Computed values

We ran SCAN on ordered W<sub>0.5</sub>Mo<sub>0.5</sub>Se<sub>0.5</sub>Te<sub>1.5</sub> [No. 44] and found that its CBM effective mass is 0.63 m_e. When HfSn<sub>3</sub>Se<sub>2</sub>S<sub>6</sub> [No. 12] is calculated with r2SCAN+D3(BJ), the CBM effective mass is 0.52 m_e. When SnPtS2Se2 [Pm] is calculated with PBE+D3(BJ) (remark: doubtful: the gap is so narrow that the bands may be inverted), the CBM effective mass is 0.66 m_e. We ran DFT (LDA) on a 2D form of ordered W<sub>0.5</sub>Mo<sub>0.5</sub>SSe [No. 8] (2L) (remark: doubtful) and found that its CBM effective mass is 0.46 m_e. We ran DFT-r2SCAN on ordered Sn<sub>0.1</sub>Ge<sub>0.2</sub>Si<sub>0.7</sub> [No. 1] and found that its CBM effective mass is 0.26 m_e. When TiSnSi<sub>2</sub>O<sub>8</sub> [No. 6] is calculated with DFT-PBE, the CBM effective mass is 1.02 m_e. When vanadium tin oxide (VSnO<sub>4</sub>) [No. 109] is calculated with DFT-r2SCAN (remark: doubtful), the CBM effective mass is 3.11 m_e. We ran LAK on a 2D form of orthorhombic silicon phosphide (2L) (remark: doubtful) and found that its CBM effective mass is 0.27 m_e. When zinc cadmium mercury sulfide (Zn<sub>3</sub>Cd<sub>2</sub>HgS<sub>6</sub>) [No. 1] is calculated with DFT-PBE, the CBM effective mass is 0.13 m_e. We ran DFT (LDA) on ordered Mg<sub>0.25</sub>Zn<sub>0.5</sub>Cd<sub>0.25</sub>O [No. 6] and found that its CBM effective mass is 0.15 m_e. We ran PBEsol+D3(BJ) on triarsenic acid [No. 2] and found that its CBM effective mass is 0.56 m_e. When ordered NaZn<sub>0.75</sub>Hg<sub>0.25</sub>As [No. 121] is calculated with DFT-r2SCAN, the CBM effective mass is 0.09 m_e. When ordered InGa<sub>0.5</sub>Al<sub>0.5</sub>Se<sub>1.5</sub>S<sub>1.5</sub> [No. 1] is calculated with PBE+D4+SOC (remark: doubtful: the gap is so narrow that the bands may be inverted), the CBM effective mass is 0.06 m_e. We ran rev-vdW-DF2 on ε-molybdenum(VI) oxide and found that its CBM effective mass is 0.96 m_e. When Al8Te3Se3S2 [Pm] is calculated with DFT-r2SCAN, the CBM effective mass is 0.57 m_e. When scandium gallium oxide (ScGaO<sub>3</sub>) [No. 155] is calculated with revPBE, the CBM effective mass is 0.42 m_e.